Computed values

In<sub>4</sub>PdLa (110) surface [Cmcm, orthorhombic], 4.4 Å thick
functional: r²SCAN
mean distance to the nearest neighbour: 2.748 Å
distance between the film's outermost nuclei: 3.116 Å
shortest distance between two atoms: 2.673 Å

PtSrO<sub>3</sub> (110) surface [Cmcm, orthorhombic], 9.2 Å thick
functional: r²SCAN
mean distance to the nearest neighbour: 2.056 Å
distance between the film's outermost nuclei: 8.398 Å
shortest distance between two atoms: 1.875 Å

RuMo<sub>2</sub>Ti<sub>2</sub> (110) surface [I4/mmm, tetragonal], 4.4 Å thick
functional: r²SCAN
mean distance to the nearest neighbour: 2.470 Å
distance between the film's outermost nuclei: 2.043 Å
shortest distance between two atoms: 2.456 Å

Au<sub>2</sub>CoLa<sub>5</sub> (010) surface [Pbam, orthorhombic], 18.6 Å thick
functional: r²SCAN
mean distance to the nearest neighbour: 2.889 Å
distance between the film's outermost nuclei: 17.94 Å
shortest distance between two atoms: 2.659 Å

ordered InP<sub>0.4</sub>As<sub>0.6</sub> (100) surface [I-4m2, tetragonal], 4.2 Å thick
functional: HSE06
mean distance to the nearest neighbour: 2.540 Å
distance between the film's outermost nuclei: 3.027 Å
shortest distance between two atoms: 2.479 Å

CoLa<sub>4</sub>Te<sub>2</sub> (100) surface [I4/mmm, tetragonal], 9.7 Å thick
functional: r²SCAN
mean distance to the nearest neighbour: 2.882 Å
distance between the film's outermost nuclei: 8.431 Å
shortest distance between two atoms: 2.336 Å

Zr<sub>2</sub>N<sub>2</sub>S (11-20) surface [P-3m1, trigonal], 5.4 Å thick
functional: HSE06
mean distance to the nearest neighbour: 2.192 Å
distance between the film's outermost nuclei: 3.748 Å
shortest distance between two atoms: 2.023 Å

Ru<sub>3</sub>W (100) surface [I4/mmm, tetragonal], 7.6 Å thick
functional: r²SCAN
mean distance to the nearest neighbour: 2.581 Å
distance between the film's outermost nuclei: 5.750 Å
shortest distance between two atoms: 2.545 Å

LaMg<sub>5</sub>Sr<sub>4</sub> (110) surface [P4/mmm, tetragonal], 5.7 Å thick
functional: r²SCAN
mean distance to the nearest neighbour: 3.371 Å
distance between the film's outermost nuclei: 3.387 Å
shortest distance between two atoms: 3.226 Å

BaAgF6 [C2/m], (010) surface, 11.5 Å film
functional: r²SCAN
mean distance to the nearest neighbour: 2.071 Å
distance between the film's outermost nuclei: 10.35 Å
shortest distance between two atoms: 1.912 Å

Ag<sub>2</sub>La<sub>2</sub>O<sub>5</sub> (100) surface [C2/m, monoclinic], 6.1 Å thick
functional: r²SCAN
mean distance to the nearest neighbour: 2.155 Å
distance between the film's outermost nuclei: 4.515 Å
shortest distance between two atoms: 2.073 Å

Li3NdBi2 [P-3m1], (10-10) surface, 4.0 Å film
functional: PBEsol
mean distance to the nearest neighbour: 2.854 Å
distance between the film's outermost nuclei: 3.215 Å
shortest distance between two atoms: 2.741 Å

ZnPb<sub>2</sub>O<sub>2</sub>Cl<sub>2</sub> [C2/m, monoclinic], two-dimensional structure, 2 layers thick
functional: r2SCAN+rVV10
mean distance to the nearest neighbour: 2.240 Å
height between the outermost atoms: 10.04 Å
mean spacing of the layers: 6.405 Å

CuIrHfSc (110) surface [F-43m, cubic], 6.8 Å thick
functional: r²SCAN
mean distance to the nearest neighbour: 2.701 Å
distance between the film's outermost nuclei: 4.814 Å
shortest distance between two atoms: 2.577 Å

PtEuGe<sub>3</sub> (100) surface [I4mm, tetragonal], 6.7 Å thick
functional: PBEsol
mean distance to the nearest neighbour: 2.588 Å
distance between the film's outermost nuclei: 4.738 Å
shortest distance between two atoms: 2.402 Å

In<sub>5</sub>NiRh<sub>4</sub> (101) surface [P4/mmm, tetragonal], 9.2 Å thick
functional: r²SCAN
mean distance to the nearest neighbour: 2.662 Å
distance between the film's outermost nuclei: 8.638 Å
shortest distance between two atoms: 2.562 Å

Mg2ScCu [I4/mmm], (100) surface, 4.5 Å film
functional: r²SCAN
mean distance to the nearest neighbour: 2.663 Å
distance between the film's outermost nuclei: 2.720 Å
shortest distance between two atoms: 2.519 Å

SnHgAg<sub>2</sub>S<sub>3</sub>Te (010) surface [Cm, monoclinic], 4.1 Å thick
functional: HSE06
mean distance to the nearest neighbour: 2.408 Å
distance between the film's outermost nuclei: 4.224 Å
shortest distance between two atoms: 2.342 Å

Rb2RuI6 [Fm-3m], (111) surface, 6.4 Å film
functional: r²SCAN
mean distance to the nearest neighbour: 2.950 Å
distance between the film's outermost nuclei: 3.159 Å
shortest distance between two atoms: 2.718 Å

InPtMg (110) surface [F-43m, cubic], 11.1 Å thick
functional: r²SCAN
mean distance to the nearest neighbour: 2.684 Å
distance between the film's outermost nuclei: 8.988 Å
shortest distance between two atoms: 2.646 Å

Co<sub>2</sub>IrCr (001) surface [Cmcm, orthorhombic], 4.0 Å thick
functional: PBEsol
remark: doubtful
mean distance to the nearest neighbour: 2.393 Å
distance between the film's outermost nuclei: 1.977 Å
shortest distance between two atoms: 2.391 Å

Sn<sub>2</sub>CuAu (11-20) surface [R-3, rhombohedral], 11.0 Å thick
functional: r²SCAN
mean distance to the nearest neighbour: 2.624 Å
distance between the film's outermost nuclei: 9.647 Å
shortest distance between two atoms: 2.536 Å

Cu<sub>4</sub>Ni (110) surface [I4/m, tetragonal], 7.9 Å thick
functional: r²SCAN
mean distance to the nearest neighbour: 2.436 Å
distance between the film's outermost nuclei: 6.881 Å
shortest distance between two atoms: 2.406 Å

Ga<sub>2</sub>NiY (001) surface [Cmcm, orthorhombic], 9.9 Å thick
functional: r²SCAN
mean distance to the nearest neighbour: 2.538 Å
distance between the film's outermost nuclei: 8.946 Å
shortest distance between two atoms: 2.408 Å

IrCs<sub>2</sub>Cl<sub>4</sub>Br<sub>2</sub> (100) surface [I4/mmm, tetragonal], 7.4 Å thick
functional: r²SCAN
mean distance to the nearest neighbour: 2.645 Å
distance between the film's outermost nuclei: 6.950 Å
shortest distance between two atoms: 2.333 Å

SnHfS<sub>4</sub> [Pmc2<sub>1</sub>, orthorhombic], two-dimensional structure, 3 layers thick
functional: HSE06+D3
mean distance to the nearest neighbour: 2.534 Å
height between the outermost atoms: 15.19 Å
mean spacing of the layers: 6.144 Å

Zn<sub>5</sub>Ag<sub>4</sub>Pd (110) surface [P4/mmm, tetragonal], 8.8 Å thick
functional: r²SCAN
mean distance to the nearest neighbour: 2.643 Å
distance between the film's outermost nuclei: 7.355 Å
shortest distance between two atoms: 2.529 Å

fergusonite NbSmO<sub>4</sub> (110) surface, 9.7 Å thick
functional: PBEsol
mean distance to the nearest neighbour: 1.956 Å
distance between the film's outermost nuclei: 8.590 Å
shortest distance between two atoms: 1.825 Å

FeF<sub>2</sub> (010) surface [Pbcn, orthorhombic], 11.5 Å thick
functional: PBEsol
remark: not the ground state
mean distance to the nearest neighbour: 1.988 Å
distance between the film's outermost nuclei: 10.36 Å
shortest distance between two atoms: 1.897 Å

MoScB<sub>2</sub> (010) surface [Amm2, orthorhombic], 8.1 Å thick
functional: r²SCAN
mean distance to the nearest neighbour: 2.052 Å
distance between the film's outermost nuclei: 6.774 Å
shortest distance between two atoms: 1.734 Å

rock-salt YSe (001) surface, 14.2 Å thick
functional: r²SCAN
mean distance to the nearest neighbour: 2.843 Å
distance between the film's outermost nuclei: 12.22 Å
shortest distance between two atoms: 2.773 Å

ordered In<sub>0.25</sub>Al<sub>0.75</sub>P<sub>0.5</sub>As<sub>0.5</sub> (010) surface [Cm, monoclinic], 4.0 Å thick
functional: HSE06
mean distance to the nearest neighbour: 2.350 Å
distance between the film's outermost nuclei: 2.697 Å
shortest distance between two atoms: 2.285 Å